| Compound | Symmetry | System | Method | Remark | E_f [eV per atom] |
|---|---|---|---|---|---|
| CsK2TlCl4 | P2/m | - | GGA-PBEsol | - | -1.7 |
| ZrAuCuIn | F-43m | - | PET-OMat-S (machine-learned potential) | - | -0.3 |
| Cd2SnS3 | P-3m1 | - | PET-MAD-S 1.6 (machine-learned potential) | - | -0.6 |
| Sr2SiCN4 | C2/m | - | WC | doubtful: it includes the strain energy of another functional's geometry | -0.7 |
| AlBr2I | C2/m | - | vdW-DF | - | -1.3 |
| TiRu6Si5 | Cmmm | - | GGA-PBEsol | - | -0.8 |
| Bi2InSe4Cl | C2/m | - | r²SCAN | doubtful: it relaxed to a cell whose proportions differ from the given one's by over 8% | -0.6 |
| Mn4Co8Sn3Si | R-3m | - | GGA-PBEsol | - | -0.2 |
| LaGaH6 | R-3m | - | r2SCAN+rVV10 | - | -0.2 |
| C8H6O2 | P21/c | - | optB88-vdW | doubtful: it includes the strain energy of another functional's geometry | -0.2 |
| Li2CeN2 | P-3m1 | - | r2SCAN+D4 | - | -1.2 |
| MoWO5 | C2/c | - | vdW-DF-cx | doubtful: it includes the strain energy of another functional's geometry | -2.1 |
| ScHfP2 | P4/mmm | - | GGA-PBEsol | - | -1.5 |
| In2Al5P6As | R3m | - | PET-MAD-S 1.6+D3(BJ) (machine-learned potential) | - | -0.6 |
| TaSn2PtTe8 | P3m1 | - | r2SCAN+rVV10 | - | -0.2 |
| TiPt3Cu2 | Cmmm | - | rev-vdW-DF2 | doubtful: it includes the strain energy of another functional's geometry | -0.6 |
| ZnIrBr6 | P3 | - | r²SCAN | - | -0.6 |
| NbCr5 | Cmmm | - | PET-OMat-S (machine-learned potential) | - | 0.1 |
| HfSeH2 | R3m | - | GGA-PBEsol | - | -0.8 |
| BaAuBi | P63/mmc | - | r²SCAN | - | -0.9 |
| HfSn2Se6 | - | sheet | r²SCAN | - | -0.8 |
| Cd4Zn2Se5Te | P3m1 | - | PET-MAD-S 1.6 (machine-learned potential) | - | -0.7 |
| Li5PO | P4/mmm | - | RPA@r2SCAN | - | -1.2 |
| CrAg2 | I4/mmm | - | BLYP | doubtful: it includes the strain energy of another functional's geometry | 0.4 |